m-hafnium oxide, Sc atom occupying a Hf lattice site paired with a H interstitial defect, charge -1, spin 1/2, about C1 symmetry, nucleus: O with 4 Hf at 2.11 to 2.28 Å, 2.19 Å from the atom with the most spin | r²SCAN on HSE06 geometries (remark: this charge is never the stable one) | e²qQ/h for ¹⁷O -0.52 MHz | integrated spin magnetization in the atom's Voronoi volume 0.076 electrons